DFT results

Q: What does r2SCAN+U+rVV10 give for RbHgFe2I8 (P1)?
A: The net magnetization is 0.00 μB/atom.

Q: What does r2SCANh give for hcp dysprosium (P6_3/mmc) (remark: 4f moments left out)?
A: The net magnetization is 0.67 μB/atom.
In the lab, it shows a saturation moment per atom of 10.33 μB.